First-principles data

GaAs, Cu in an interstitial position ($\mathrm{Cu_{i}}$), defect charge of +1 / r2SCAN (remark: rough, as an atom is too loosely held to be harmonic) / stretching force constant between Cu and As (the 3 nearest As): 4.0 eV/Å² / stretching force constant between Cu and Ga (the 3 nearest Ga): 2.5 eV/Å²